Relaxed structures from a DFT study of one Hf atom on free-standing monolayer 1H-WSe2 with a vacancy of one W and all its six Se neighbours

They can include metastable forms and reference structures, such as a clean host or a free molecule. Learned potentials proposed many of the starting structures, and made any amorphous part.

A slab (HfSe48W26), relaxed in r2SCAN+rVV10:
75
Lattice="14.8463 8.5715 0 -14.8463 8.5715 0 0 0 17" pbc="T T F"
Se -1.642 10.493 6.645
Se 1.638 10.492 6.645
Se -4.907 4.644 6.71
Se -1.607 4.623 6.663
Se 1.603 4.623 6.663
Se 4.903 4.644 6.71
Se -10.025 7.577 6.676
Se -6.62 7.568 6.706
Se -3.294 7.571 6.69
Se -0.002 7.589 6.672
Se 3.29 7.571 6.69
Se 6.616 7.568 6.706
Se 10.02 7.577 6.676
Se -11.844 10.278 6.668
Se 11.84 10.277 6.668
Se -8.337 10.433 6.719
Se 8.333 10.433 6.719
Se -4.949 10.469 6.708
Se 4.945 10.469 6.708
Se -6.595 13.3 6.71
Se 6.591 13.3 6.71
Se -3.185 13.435 6.721
Se 3.181 13.435 6.721
Se -0.002 13.684 6.811
W -1.35 2.714 8.303
W 1.346 2.714 8.302
W -3.266 5.633 8.338
W -0.002 5.645 8.322
W 3.263 5.633 8.339
W -11.817 8.34 8.301
W 11.813 8.34 8.301
W -1.638 8.567 8.336
W 1.634 8.567 8.336
W -3.248 11.446 8.346
W -0.002 11.445 8.265
W 3.244 11.446 8.346
W -6.578 5.645 8.363
W 6.574 5.645 8.363
W -8.313 8.524 8.353
W -4.947 8.536 8.355
W 4.943 8.536 8.355
W 8.309 8.523 8.353
W -10.07 11.294 8.351
W 10.066 11.294 8.351
W -6.631 11.396 8.365
W 6.627 11.396 8.365
W -4.902 14.263 8.363
W 4.898 14.263 8.362
W -1.684 14.71 8.384
W 1.68 14.71 8.384
Hf -0.002 17.128 9.013
Se -4.882 4.646 10.001
Se -1.593 4.6 9.967
Se 1.589 4.6 9.967
Se 4.878 4.646 10.001
Se -10.06 7.613 9.978
Se -6.621 7.576 10.009
Se -3.277 7.565 9.997
Se -0.002 7.571 9.985
Se 3.273 7.566 9.997
Se 6.617 7.576 10.009
Se 10.056 7.613 9.979
Se -11.999 10.2 10.025
Se 11.995 10.2 10.025
Se -8.347 10.424 10.001
Se 8.343 10.425 10.001
Se -4.93 10.467 10.005
Se -1.602 10.518 9.984
Se 1.598 10.518 9.984
Se 4.926 10.467 10.005
Se -6.591 13.303 10.022
Se 6.587 13.303 10.022
Se -3.151 13.425 9.996
Se 3.147 13.424 9.996
Se -0.002 14.835 10.355

A slab (HfSe48W26), relaxed in r2SCAN+rVV10:
75
Lattice="14.8463 8.5715 0 -14.8463 8.5715 0 0 0 17" pbc="T T F"
Se 1.583 4.65 6.735
Se -1.584 4.656 6.73
Se -8.254 4.799 6.72
Se -4.916 4.758 6.69
Se 4.912 4.759 6.685
Se 8.249 4.798 6.715
Se -3.276 7.635 6.74
Se -0.001 7.636 6.744
Se 3.273 7.635 6.74
Se -10.051 7.676 6.721
Se -6.627 7.651 6.727
Se 6.623 7.652 6.726
Se 10.041 7.674 6.714
Se -8.303 10.507 6.683
Se -4.945 10.523 6.719
Se 4.942 10.525 6.721
Se 8.302 10.51 6.687
Se -1.605 10.583 6.741
Se 1.604 10.583 6.743
Se -3.245 13.458 6.687
Se 3.243 13.462 6.69
Se 0 13.699 6.681
Se -2.996 1.748 6.799
Se 2.987 1.744 6.807
W -4.877 2.855 8.307
W 4.88 2.859 8.303
W -1.704 14.639 8.312
W 1.701 14.642 8.315
W -1.28 2.71 8.375
W 1.271 2.704 8.381
W -6.586 5.724 8.376
W -3.281 5.673 8.376
W -0.001 5.693 8.401
W 3.28 5.673 8.375
W 6.583 5.723 8.373
W -9.934 5.777 8.371
W 9.93 5.775 8.365
W -11.886 8.333 8.386
W 11.873 8.335 8.376
W -8.323 8.626 8.365
W -4.954 8.606 8.381
W -1.63 8.631 8.395
W 1.627 8.63 8.396
W 4.951 8.606 8.381
W 8.32 8.626 8.364
W -6.63 11.458 8.373
W -3.281 11.511 8.369
W 3.277 11.513 8.371
W 6.627 11.458 8.376
W -0.002 11.658 8.377
Hf -0.006 0.048 9.098
Se -1.617 4.603 10.017
Se 1.615 4.601 10.018
Se -4.907 4.716 10.018
Se 4.906 4.717 10.017
Se -8.265 4.804 10.029
Se 8.262 4.804 10.024
Se -3.289 7.622 10.03
Se 3.287 7.621 10.031
Se -10.07 7.703 10.013
Se -6.639 7.655 10.023
Se 6.636 7.654 10.021
Se 10.065 7.699 10.009
Se -8.347 10.512 10.011
Se -4.945 10.533 10.029
Se 4.941 10.533 10.031
Se 8.346 10.51 10.012
Se -1.616 10.607 10.028
Se 1.612 10.606 10.029
Se -3.206 13.481 9.99
Se 3.2 13.482 9.995
Se -0.004 13.906 10.046
Se -0.002 7.635 10.057
Se 2.113 1.234 10.32
Se -2.152 1.251 10.301

A slab (HfSe48W26, net moment 2 μB), relaxed in r2SCAN+rVV10:
75
Lattice="14.8463 8.5715 0 -14.8463 8.5715 0 0 0 17" pbc="T T F"
Se -8.159 4.727 6.834
Se 8.158 4.727 6.834
Se -9.918 7.579 6.811
Se -6.567 7.585 6.844
Se -3.244 7.628 6.848
Se 3.243 7.628 6.848
Se 6.565 7.585 6.844
Se 9.917 7.579 6.811
Se -11.934 10.199 6.847
Se 11.933 10.199 6.846
Se -4.963 10.487 6.849
Se 4.96 10.487 6.848
Se -3.361 13.414 6.765
Se 3.359 13.415 6.765
Se -4.834 4.649 6.856
Se -1.577 4.624 6.856
Se 1.575 4.624 6.856
Se 4.832 4.649 6.856
Se -0.001 7.662 6.852
Se -8.361 10.438 6.858
Se 8.36 10.438 6.858
Se -1.593 10.673 6.871
Se 1.59 10.673 6.872
Se -0.001 14.202 6.908
W -1.307 2.712 8.5
W 1.304 2.712 8.5
W -9.827 5.697 8.5
W -6.509 5.657 8.5
W -3.227 5.672 8.5
W -0.001 5.687 8.5
W 3.225 5.672 8.5
W 6.507 5.657 8.5
W 9.825 5.697 8.5
W -11.623 8.243 8.5
W 11.622 8.243 8.5
W -8.259 8.531 8.5
W 8.258 8.531 8.5
W -4.923 8.563 8.5
W 4.921 8.563 8.499
W -1.622 8.669 8.5
W 1.62 8.669 8.5
W -10.106 11.285 8.5
W 10.104 11.285 8.5
W -6.664 11.405 8.5
W 6.662 11.405 8.5
W -3.315 11.517 8.5
W 3.313 11.517 8.5
W -0.002 11.804 8.499
W -2.03 14.569 8.5
W 2.028 14.571 8.5
Hf -0.003 16.603 8.501
Se -4.834 4.649 10.143
Se -1.577 4.624 10.144
Se 1.575 4.624 10.144
Se 4.832 4.649 10.143
Se -0.001 7.662 10.148
Se -8.361 10.438 10.142
Se 8.359 10.438 10.141
Se -1.593 10.673 10.128
Se 1.59 10.673 10.127
Se -0.001 14.208 10.093
Se -8.159 4.727 10.165
Se 8.157 4.727 10.165
Se -9.918 7.579 10.189
Se -6.567 7.585 10.155
Se -3.245 7.628 10.152
Se 3.243 7.628 10.151
Se 6.565 7.585 10.155
Se 9.917 7.579 10.188
Se -11.935 10.199 10.153
Se 11.933 10.198 10.153
Se -4.963 10.487 10.151
Se 4.96 10.487 10.151
Se -3.361 13.414 10.235
Se 3.359 13.415 10.234

A slab (HfSe48W26), relaxed in r2SCAN+rVV10:
75
Lattice="14.8463 8.5715 0 -14.8463 8.5715 0 0 0 17" pbc="T T F"
Se -2.834 1.637 6.82
Se 2.834 1.637 6.82
Se 8.253 4.765 6.85
Se -6.622 7.608 6.849
Se -3.279 7.604 6.85
Se 3.277 7.605 6.849
Se 6.62 7.609 6.849
Se -4.947 10.502 6.849
Se 4.946 10.502 6.849
Se -0.001 13.869 6.82
Se -1.591 4.616 6.883
Se 1.589 4.617 6.882
Se -4.879 4.68 6.857
Se 4.877 4.68 6.856
Se -8.254 4.765 6.851
Se -10.054 7.64 6.882
Se -0.001 7.613 6.851
Se 10.053 7.641 6.882
Se -8.355 10.456 6.856
Se 8.354 10.457 6.856
Se -1.614 10.578 6.857
Se 1.613 10.579 6.857
Se -3.204 13.458 6.882
Se 3.202 13.458 6.882
Hf -0.001 0.004 7.873
W -1.331 2.717 8.548
W 1.329 2.718 8.548
W -4.772 2.755 8.507
W 4.77 2.755 8.506
W -9.934 5.735 8.519
W -6.573 5.681 8.5
W -3.257 5.666 8.508
W -0.001 5.673 8.519
W 3.255 5.666 8.507
W 6.571 5.681 8.499
W 9.932 5.735 8.519
W -11.828 8.366 8.547
W 11.827 8.365 8.547
W -8.312 8.559 8.507
W -4.95 8.572 8.499
W -1.634 8.611 8.5
W 1.633 8.611 8.5
W 4.948 8.572 8.499
W 8.31 8.559 8.507
W -6.642 11.423 8.499
W 6.64 11.423 8.5
W -3.28 11.49 8.507
W 3.278 11.49 8.508
W -0.001 11.634 8.507
W -1.69 14.632 8.547
W 1.688 14.632 8.547
Se -4.892 4.682 10.144
Se 4.891 4.682 10.144
Se -8.347 10.467 10.143
Se 8.345 10.467 10.144
Se -1.61 10.566 10.144
Se 1.608 10.566 10.144
Se -2.994 1.729 10.18
Se 2.993 1.729 10.18
Se -1.595 4.644 10.18
Se 1.594 4.644 10.179
Se -8.238 4.756 10.16
Se 8.236 4.756 10.16
Se -10.028 7.631 10.179
Se -6.613 7.604 10.154
Se -3.279 7.615 10.154
Se -0.001 7.632 10.161
Se 3.278 7.615 10.154
Se 6.611 7.603 10.154
Se 10.026 7.631 10.179
Se -4.956 10.496 10.154
Se 4.955 10.496 10.154
Se -3.226 13.44 10.179
Se 3.224 13.44 10.179
Se -0.001 13.686 10.179

A slab (HfSe48W26), relaxed in r2SCAN+rVV10:
75
Lattice="14.8463 8.5715 0 -14.8463 8.5715 0 0 0 17" pbc="T T F"
Se -1.591 4.625 6.724
Se 1.589 4.626 6.723
Se -4.925 4.713 6.699
Se 4.923 4.713 6.699
Se -10.038 7.624 6.727
Se -6.626 7.609 6.737
Se -3.286 7.589 6.735
Se -0.001 7.592 6.736
Se 3.284 7.589 6.736
Se 6.624 7.609 6.738
Se 10.037 7.625 6.728
Se -8.297 10.467 6.699
Se -4.938 10.493 6.737
Se -1.629 10.511 6.697
Se 1.627 10.511 6.697
Se 4.936 10.493 6.738
Se 8.295 10.467 6.7
Se -6.582 13.336 6.739
Se 6.58 13.335 6.739
Se -3.217 13.444 6.729
Se 3.215 13.443 6.729
Se -11.86 10.289 6.796
Se 11.858 10.289 6.799
Se -0.001 13.689 6.804
W -9.968 11.38 8.315
W 9.965 11.381 8.316
W -0.001 11.497 8.313
W -1.267 2.698 8.378
W 1.266 2.699 8.376
W -3.286 5.638 8.376
W 3.284 5.638 8.375
W -6.59 5.682 8.391
W -0.001 5.655 8.394
W 6.588 5.682 8.39
W -11.869 8.31 8.378
W 11.868 8.31 8.381
W -8.314 8.586 8.377
W -4.949 8.564 8.387
W -1.635 8.584 8.388
W 1.633 8.584 8.388
W 4.947 8.564 8.387
W 8.312 8.586 8.378
W -6.625 11.425 8.39
W 6.623 11.425 8.391
W -3.247 11.467 8.376
W 3.244 11.467 8.377
W -4.905 14.304 8.398
W 4.904 14.304 8.397
W -1.71 14.69 8.381
W 1.708 14.69 8.381
Hf -0.001 17.137 9.176
Se -1.616 4.578 10.019
Se 1.614 4.578 10.019
Se -4.905 4.672 10.024
Se 4.903 4.672 10.024
Se -6.633 7.616 10.034
Se -3.286 7.579 10.033
Se -0.001 7.588 10.047
Se 3.284 7.579 10.033
Se 6.63 7.616 10.035
Se -10.067 7.671 10.021
Se 10.065 7.671 10.023
Se -8.342 10.472 10.025
Se -4.928 10.496 10.033
Se -1.602 10.546 10.023
Se 1.599 10.546 10.024
Se 4.925 10.496 10.034
Se 8.339 10.472 10.026
Se -6.58 13.337 10.049
Se 6.578 13.337 10.05
Se -3.163 13.444 10.021
Se 3.161 13.444 10.021
Se -12.678 9.817 10.298
Se 12.679 9.817 10.3
Se -0.001 14.641 10.303

A slab (Se48W26), relaxed in r2SCAN+rVV10:
74
Lattice="14.8463 8.5715 0 -14.8463 8.5715 0 0 0 17" pbc="T T F"
Se -1.587 4.691 6.8
Se 1.584 4.691 6.8
Se -9.959 7.519 6.806
Se 9.955 7.519 6.805
Se -3.302 7.55 6.847
Se -0.002 7.615 6.837
Se 3.299 7.551 6.847
Se -1.661 10.463 6.782
Se 1.657 10.463 6.782
Se -3.264 13.392 6.787
Se 3.259 13.392 6.788
Se -4.881 4.626 6.864
Se 4.878 4.627 6.864
Se -6.616 7.546 6.86
Se 6.612 7.546 6.86
Se -11.941 10.222 6.918
Se 11.938 10.221 6.918
Se -8.364 10.396 6.869
Se -4.963 10.443 6.857
Se 4.959 10.444 6.857
Se 8.36 10.396 6.869
Se -6.633 13.257 6.861
Se 6.628 13.257 6.861
Se -0.003 13.553 7.063
W -0.002 11.4 8.381
W -1.321 2.951 8.51
W 1.316 2.951 8.51
W -6.557 5.625 8.518
W -3.25 5.624 8.51
W 3.247 5.624 8.51
W 6.553 5.625 8.518
W -0.002 5.693 8.505
W -11.62 8.178 8.493
W 11.616 8.178 8.492
W -8.318 8.48 8.513
W -4.954 8.518 8.507
W 4.951 8.518 8.507
W 8.314 8.48 8.513
W -1.661 8.568 8.49
W 1.657 8.568 8.49
W -10.06 11.291 8.512
W 10.057 11.291 8.512
W -6.653 11.351 8.513
W 6.649 11.351 8.514
W -3.261 11.452 8.479
W 3.257 11.452 8.479
W -4.939 14.219 8.519
W 4.934 14.219 8.52
W -1.906 14.547 8.489
W 1.901 14.549 8.489
Se -0.005 16.283 8.777
Se -11.94 10.212 10.096
Se 11.938 10.21 10.097
Se -4.932 10.452 10.144
Se -1.609 10.526 10.119
Se 1.604 10.526 10.119
Se 4.928 10.452 10.145
Se -4.875 4.627 10.164
Se 4.871 4.627 10.164
Se -1.584 4.695 10.218
Se 1.58 4.695 10.218
Se -9.98 7.526 10.212
Se 9.976 7.526 10.211
Se -6.612 7.553 10.168
Se -3.288 7.567 10.158
Se -0.002 7.632 10.152
Se 3.284 7.567 10.158
Se 6.608 7.553 10.168
Se -8.362 10.395 10.159
Se 8.358 10.395 10.159
Se -6.629 13.252 10.175
Se 6.624 13.252 10.175
Se -3.193 13.376 10.204
Se 3.188 13.376 10.204
